Calculated properties

Calculations on a (110) surface slab of IrMoTaTi (about 9 Å thick, with Co for the outermost Ir) with GGA-PBEsol yield a density of states within about 0.2 eV of the Fermi level of 0.776 states/eV per atom. With HSE, we obtain for neutral antisite Al on the In sublattice (AlIn) in AlInLi2Se4 (I-42m, tetragonal) (40-atom cell) a calculated widest gap near the Fermi level of 2.597 eV and a calculated gap between filled and empty levels of 2.597 eV.